Simulation summary

When the dissociation of adsorbed C<sub>2</sub>H<sub>2</sub> into adsorbed CHC and H on Ru(0001) is calculated with harmonic transition-state theory on rev-vdW-DF2 (remark: this method missed its lab check on barriers), the log10 of the forward rate constant in s⁻¹ at 200 °C is 7.3, the log10 of the forward rate constant in s⁻¹ at 300 °C is 8.3, the log10 of the forward rate constant in s⁻¹ at 400 °C is 9.1, the log10 of the backward rate constant in site⁻¹ s⁻¹ at 300 °C and unit coverages is 6.8 and the log10 of the probability of reaction per surface impingement from the gas at 300 °C is 0.0.

When the reaction Mo(C6H6)2* → Mo(cyclo[CCHCHCHCHCH])(C6H6)* + H* on Mo(110) precovered with 4.6 O per nm² (periodic surface cell of 1.75 square nanometres) is calculated with harmonic transition-state theory on RPBE//rev-vdW-DF2 (remark: may be too fast, as any rise to the separated fragments isn't counted), the log10 of the forward rate constant in s⁻¹ at 200 °C is 6.3, the log10 of the forward rate constant in s⁻¹ at 300 °C is 7.6 and the log10 of the forward rate constant in s⁻¹ at 400 °C is 8.4.